- amorphous In-Ga-Zn-O (In:Ga:Zn = 4:1:1), Ga atom (bonded to 4 O at 1.82 to 1.90 Å), pristine structure from quench run 3: HSE06 on r2SCAN geometries (remark: such values missed their lab check; a learned potential made the glass) nuclear quadrupole coupling constant C_Q of ⁷¹Ga 16.9 MHz
- amorphous In-Ga-Zn oxide (In:Ga:Zn = 1:1:4), Ga atom (bonded to 4 O; 3.99 Å from the defect) at an O vacancy (charge +2; the missing O was bonded to 4 Zn; nearest metals Zn at 2.0 Å, Zn at 2.1 Å, Zn at 2.2 Å, Zn at 2.8 Å and Zn at 3.3 Å): r2SCAN (remark: such values missed their lab check; a learned potential made the glass) nuclear quadrupole coupling constant C_Q of ⁷¹Ga 6.8 MHz, asymmetry parameter of the nuclear quadrupole interaction 0.79
- amorphous Ga2O3, Ga atom (bonded to 5 O; 3.39 Å from the defect) at an O vacancy holding one H (charge +1; as H on metal; the missing O was bonded to 3 Ga; nearest metals Ga at 1.9 Å, Ga at 2.2 Å, Ga at 2.3 Å, Ga at 3.3 Å and Ga at 3.7 Å): LAK on r2SCAN geometries (remark: such values missed their lab check; a learned potential made the glass) nuclear quadrupole coupling constant C_Q of ⁷¹Ga -22.8 MHz
- amorphous In-Ga-O with In:Ga = 1:5, Ga atom (bonded to 5 O; 3.59 Å from the defect) at an O vacancy holding one H (charge +1; as H on metal; the missing O was bonded to 3 Ga; nearest metals Ga at 1.9 Å, Ga at 2.1 Å, Ga at 2.3 Å, In at 3.0 Å and Ga at 3.4 Å): LAK on r2SCAN geometries (remark: such values missed their lab check; a learned potential made the glass) nuclear quadrupole coupling constant C_Q of ⁷¹Ga -16.8 MHz
- amorphous In-Ga-O with In:Ga = 2:1, Ga atom (bonded to 4 O; 3.95 Å from the defect) at interstitial H (charge -1; as a hydroxyl; nearest metals Ga at 2.4 Å, In at 2.7 Å, In at 2.8 Å, In at 2.8 Å and In at 3.2 Å): r2SCAN (remark: such values missed their lab check; a learned potential made the glass; it may ionize in a larger cell; metals trap two of the electrons, and in HSE06 such forms are almost never as stable as charge +1) nuclear quadrupole coupling constant C_Q of ⁷¹Ga 14.3 MHz, asymmetry parameter of the nuclear quadrupole interaction 0.49
- amorphous In-Ga-Zn-O (In:Ga:Zn = 2:2:1), Ga atom (bonded to 4 O at 1.84 to 1.89 Å) (the higher in coupling of 2 such), pristine structure from quench run 4: HSE06 on r2SCAN geometries (remark: such values missed their lab check; a learned potential made the glass) nuclear quadrupole coupling constant C_Q of ⁷¹Ga 12.0 MHz
- amorphous InGaZnO₄ generated with a cooling rate of 3 K/ps, Ga atom (bonded to 4 O; 2.64 Å from the defect) at an O vacancy (charge +2; the missing O was bonded to 1 In, 1 Ga and 2 Zn; nearest metals Zn at 2.1 Å, In at 2.2 Å, Zn at 2.3 Å, Ga at 2.6 Å and Ga at 3.6 Å): HSE06 on r2SCAN geometries (remark: such values missed their lab check; a learned potential made the glass; includes a lasting rearrangement of the glass; the sign means little, as η is near 1) nuclear quadrupole coupling constant C_Q of ⁷¹Ga 21.3 MHz
- amorphous In-Ga-Zn-O (In:Ga:Zn = 3:1:2), Ga atom (bonded to 4 O; 3.27 Å from the defect) at an O vacancy holding two H (charge 0; as two H on metals; the missing O was bonded to 2 In and 1 Ga; nearest metals Ga at 1.8 Å, In at 2.1 Å, In at 2.4 Å, Ga at 3.4 Å and Zn at 3.5 Å): r2SCAN (remark: such values missed their lab check; a learned potential made the glass) nuclear quadrupole coupling constant C_Q of ⁷¹Ga -17.4 MHz, asymmetry parameter of the nuclear quadrupole interaction 0.39